Calculated properties

According to optB88-vdW, MoRu<sub>5</sub> (#189) has a volume of 14.3 Å³ per atom.
According to PBEsol, ZrVNiSi<sub>3</sub> (#38) has a lowest optical phonon at the zone centre (negative if imaginary) of 117.0 cm⁻¹.
At the HSE06 level, MoS<sub>2</sub> (#136) shows a theoretical band gap of 0.00 eV.
At the r2SCAN+rVV10 level, AuPO<sub>4</sub> (#15) shows a theoretical band gap of 2.16 eV.
At the r2SCAN level, Au<sub>2</sub>CdSnS<sub>4</sub> (#121) shows a density of 6.472 g/cm³, a mean distance to the nearest neighbour of 2.474 Å, a lattice constant a of 5.789 Å, a lattice constant c of 11.54 Å and a mean distance from the Au site to its 4 nearest neighbours of 2.503 Å.
At the MACE-MPA-0 (machine-learned potential) level, CaCu<sub>2</sub>SiSe<sub>4</sub> (#121) shows a formation energy of -0.69 eV per atom.
At the LDA level, Ba<sub>4</sub>O<sub>3</sub> (#215) (+1.2% biaxial strain in the (111) plane) (remark: doubtful: the gap is so narrow that the bands may be crossed or inverted) shows a theoretical smallest direct gap of 0.295 eV.
At the HSE06 level, Cs<sub>2</sub>Sn<sub>2</sub>Cl<sub>5</sub>I (#38) (+1% biaxial strain in the (001) plane) shows a lowest optical phonon at the zone centre (negative if imaginary) of -107.2 cm⁻¹.
According to HSE06, MgZnSn2As4 (I-4) has a density of 4.893 g/cm³, a mean distance to the nearest neighbour of 2.543 Å, a lattice constant a of 5.980 Å, a lattice constant c of 11.90 Å, a mean distance from Zn to its 4 nearest neighbours of 2.501 Å and a mean distance from Mg to its 4 nearest neighbours of 2.605 Å.
According to r2SCAN, CdZn<sub>4</sub>Se<sub>2</sub>Te<sub>3</sub> (#160) (+1% uniaxial strain along [1-100]) has a volume of 27.5 Å³ per atom.
At the rev-vdW-DF2 level, TaNb<sub>2</sub>B<sub>6</sub> (#166) shows a volume of 9.2 Å³ per atom.
At the PET-OMat-S (machine-learned potential) level, Y<sub>2</sub>SnC (#166) shows a lowest optical phonon at the zone centre (negative if imaginary) of 66.12 cm⁻¹.